DFT results

Formula	System	Theory	Remark	per-cell infrared absorption intensity for light polarized normal to the surface [km/mol]
OH-terminated α-cristobalite SiO₂(101) with 4.9 single Si-OH groups per nm²	band of the Hf-O stretch of O bonded to Hf and Zn (mixed with the motion of the slab's own bonds; one mode per cell) at the reacting site after the step Hf-O-H* + ZnEt2 → Hf-O-ZnEt* + C2H6 (earlier: HfCl4 binds at O-H and loses Cl as HCl, then H2O replaces the grafted group's Cl with OH, releasing HCl (three times)), supercell cross-section 1.6 nm²	rev-vdW-DF2	not checked against measurements; the product may have lower forms; less sure, as it couples to atoms that were held	10